Computed values

Task: estimate the r2SCAN result for a Si_{Al}-B_{Al} pair in AlN (q = -1).
Answer: net Bader charge of one aluminum atom located 2.9 Å from the centre of the defect 2.40 e, net Bader charge of one aluminum atom located 3.1 Å from the centre of the defect 2.39 e, net Bader charge of one nitrogen atom located 3.4 Å from the centre of the defect -2.39 e, net Bader charge of one aluminum atom located 3.6 Å from the centre of the defect 2.39 e, net Bader charge of one nitrogen atom located 3.7 Å from the centre of the defect -2.39 e and net Bader charge of one aluminum atom located 3.8 Å from the centre of the defect 2.39 e

Q: What does r²SCAN on r²SCAN+rVV10 geometries give for an Al atom (in C4H10AlO; bonded to O and C, and to 2 Ge of the surface) of the adsorbed product of the step AlMe2(OiPr) → AlMe(OiPr)* + Me* on unpassivated germanium (100) in the p(2×2) tilted-dimer structure (adsorbate coverage of 0.78 per nm²) (remark: the product may have lower forms)?
A: The Bader effective charge of aluminum in the ground state is 2.15 e, the final-state Bader charge of Al, including the core-hole charge is 1.48 e and the extra electrons in the adsorbate's Bader volumes with the core hole relative to the ground state (overestimate of charge transfer) is 1.29.

Task: estimate the r²SCAN on r²SCAN+rVV10 geometries result for an Al atom (in AlCl2; bonded to 2 Cl, and to 2 Al of the surface) of the adsorbed product of the step AlCl3 → AlCl2* + Cl* on uncovered (111) face of aluminum (adsorbate coverage of 0.91 per nm²) (remark: the product may have lower forms).
Answer: Bader effective charge of aluminum in the ground state 1.17 e, final-state Bader charge of Al, including the core-hole charge 0.39 e and extra electrons in the adsorbate's Bader volumes with the core hole relative to the ground state (overestimate of charge transfer) 1.57

Q: What does r²SCAN on r²SCAN+rVV10 geometries give for a surface Al atom (bonded to 3 O, and to O of the adsorbate; 0.6 Å below the adsorbate-free surface's top heavy atom) beside reacted MeOH (split into CH3O (on Al) and H (on O)) on bare amorphous Al2O3 (coverage 0.90 per nm²) (remark: one small patch, and a learned potential made the glass; other products may be lower)?
A: The Bader effective charge of aluminum in the ground state is 2.48 e and the final-state Bader charge of Al, including the core-hole charge is 2.96 e.